First-principles data

the gas-phase reaction YCp3 + HF → YCp2F + CpH by CCSD(T)//PBE0-D3(BJ) (remark: not checked against measurements) → reaction enthalpy at 298 K -32.0 kJ/mol
the gas-phase reaction Al(EtCp)Cl2 → AlHCl2 + cyclo[C(CHCH3)CHCHCHCH] by optB88-vdW//PBE0-D3(BJ) (remark: not checked against measurements) → reaction enthalpy at 298 K 156.1 kJ/mol
gas-phase reaction RuCp(dmpd) + NH3 → RuCp(NH2) + Hdmpd, dmpd: 2,4-dimethylpentadienyl by ωB97M(2)//PBE0-D3(BJ) (remark: not checked against measurements) → reaction enthalpy at 298 K 243.4 kJ/mol
gas-phase reaction SnH3Ph → SnH2 + C6H6 by CCSD(T)//PBE0-D3(BJ) (remark: not checked against measurements) → reaction enthalpy at 298 K 54.9 kJ/mol
gas-phase reaction Co(acac)3 + NH3 → Co(NH2)(acac)2 + Hacac, acac: acetylacetonato by ωB97M(2)//PBE0-D3(BJ) (remark: not checked against measurements; a ground state's spin is unsure) → reaction enthalpy at 298 K 165.6 kJ/mol
gas-phase abstraction Ru(cymene)(tmm) + OH → Ru(cyclo[C(CH(CH3)2)CHCHC(CH2)CHCH])(tmm) + H2O, cymene: p-cymene, tmm: trimethylenemethane by ωB97M-V//ωB97X-D3(BJ) (remark: this method missed its lab check on transition metals' reaction enthalpies) → reaction enthalpy at 298 K -104.9 kJ/mol, Gibbs energy of reaction at 100 °C and 1 bar -105.4 kJ/mol, Gibbs energy of reaction at 200 °C and 1 bar -105.9 kJ/mol, Gibbs energy of reaction at 300 °C and 1 bar -106.3 kJ/mol, Gibbs energy of reaction at 400 °C and 1 bar -106.9 kJ/mol
gas-phase reaction Mo((CH3)3CN)2Cl2 → Mo(CH3C(CH3)N)((CH3)3CN)Cl2 + CH3 by ωB97M(2)//PBE0-D3(BJ) (remark: not checked against measurements) → reaction enthalpy at 298 K 284.5 kJ/mol
abstraction reaction ReCl5 + SiH3 → ReCl4 + SiH3Cl in the gas phase by ωB97M-V//ωB97X-D3(BJ) (remark: this method missed its lab check on transition metals' reaction enthalpies; strong spin-orbit coupling is left out) → reaction enthalpy at 298 K -213.2 kJ/mol, Gibbs energy of reaction at 100 °C and 1 bar -219.4 kJ/mol, Gibbs energy of reaction at 200 °C and 1 bar -220.3 kJ/mol, Gibbs energy of reaction at 300 °C and 1 bar -220.9 kJ/mol, Gibbs energy of reaction at 400 °C and 1 bar -221.3 kJ/mol
gas-phase reaction B(nBu)Cl2 → BHCl2 + C4H8, C4H8: 1-butene by ωB97M-V//PBE0-D3(BJ) (remark: not checked against measurements) → reaction enthalpy at 298 K 137.0 kJ/mol, Gibbs energy of reaction at 298 K and 1 bar 88 kJ/mol, Gibbs energy of reaction at 500 K and 1 bar 53 kJ/mol, Gibbs energy of reaction at 700 K and 1 bar 18 kJ/mol
gas-phase reaction Sr(NEt2)2 → Sr(NHEt)(NEt2) + C2H4 by ωB97M-V//PBE0-D3(BJ) (remark: not checked against measurements) → reaction enthalpy at 298 K 83.6 kJ/mol, Gibbs energy of reaction at 298 K and 1 bar 37 kJ/mol, Gibbs energy of reaction at 500 K and 1 bar 4 kJ/mol, Gibbs energy of reaction at 700 K and 1 bar -28 kJ/mol
gas-phase reaction Rh(allyl)(C2H4)2 + NH3 → Rh(NH2)(C2H4)2 + propene by ωB97M(2)//PBE0-D3(BJ) (remark: not checked against measurements) → reaction enthalpy at 298 K 122.4 kJ/mol
gas-phase reaction Se(OEt)2 + H2O → Se(OH)(OEt) + EtOH by ωB97M-V//PBE0-D3(BJ) (remark: not checked against measurements) → reaction enthalpy at 298 K 14.6 kJ/mol, Gibbs energy of reaction at 298 K and 1 bar 7 kJ/mol, Gibbs energy of reaction at 500 K and 1 bar 0.0 kJ/mol, Gibbs energy of reaction at 700 K and 1 bar -7 kJ/mol
homogeneous gas reaction in which GeCl4 and AlI3 swap ligands to yield GeCl3I and AlClI2 by r2SCAN-D4//ωB97X-D3(BJ) (remark: not checked against measurements) → reaction enthalpy at 298 K -18.8 kJ/mol
gas-phase reaction Ru(Me-amd)2(CO)2 → Ru(Me-amd)2(CO) + CO, Me-amd: N,N'-dimethylacetamidinate by r2SCAN+rVV10//PBE0-D3(BJ) (remark: the same calculation in ωB97M-V missed its lab check) → reaction enthalpy at 298 K 207.6 kJ/mol
gas-phase reaction BH2(tBu) → BH + isobutane by ωB97M(2)//PBE0-D3(BJ) (remark: not checked against measurements) → reaction enthalpy at 298 K 349.5 kJ/mol
gas-phase reaction Al(CH3)Br2 → AlBr2 + CH3 by PBE0-D3(BJ) (remark: not checked against measurements) → reaction enthalpy at 298 K 329.2 kJ/mol, reaction entropy at 298 K and 1 bar 155 J/(mol K)